gaseous BMe(NMe2), name: (dimethylamido)(methyl)boron / binary-encounter-Bethe (BEB) theory on G0W0 levels//ωB97X-D3(BJ) (remark: not checked against measurements) / Maxwellian electron-impact ionization rate coefficient at Te = 2 eV: 6.2e-16 m³/s / Maxwellian electron-impact ionization rate coefficient at Te = 3 eV: 3.7e-15 m³/s / Maxwellian electron-impact ionization rate coefficient at Te = 5 eV: 2e-14 m³/s / Maxwellian electron-impact ionization rate coefficient at Te = 10 eV: 9.9e-14 m³/s
HfSiO4 (I4_1/amd), Ti_Hf–V_O complex, charge -2, spin 1, about Cs symmetry, nucleus: Hf with 7 O at 2.07 to 2.27 Å, 3.28 Å from the atom with the most spin / DD-PBE0 on HSE06 geometries (remark: hardly checked against measurements for such a metal; the isotropic part lacks core polarization) / ¹⁷⁷Hf isotropic hyperfine parameter a_iso: 6.94 MHz / dipolar ¹⁷⁷Hf hyperfine coupling constant T (A∥ = a_iso + 2T): 1.41 MHz
ordered Hf0.5Zr0.5O2 (Pc), Al_Hf–Al_Zr complex, polar orthorhombic phase, Hf and Zr in alternate (001) planes, charge -1, spin 1/2, about C1 symmetry, nucleus: Al with 6 O at 1.90 to 2.16 Å, part of the defect, 4.28 Å from the atom with the most spin / r2SCAN on HSE06 geometries (remark: this charge is never the stable one; the isotropic part lacks core polarization) / ²⁷Al isotropic hyperfine coupling constant: -0.17 MHz / ²⁷Al anisotropic hyperfine constant b (A∥ = a + 2b): 0.21 MHz
gas-phase ligand-exchange reaction PtHCl(CO)2 + BH3 → PtH2(CO)2 + BH2Cl / collision theory for hard spheres 5 Å across (remark: not checked against measurements; no saddle was found, and the real rate may be far lower) / upper bound on log10 k_HPL at 100 °C (k in cm³/molecule/s): -9.2 / upper bound on log10 k_HPL at 200 °C (k in cm³/molecule/s): -9.2 / upper bound on log10 k_HPL at 300 °C (k in cm³/molecule/s): -9.1 / upper bound on log10 k_HPL at 400 °C (k in cm³/molecule/s): -9.1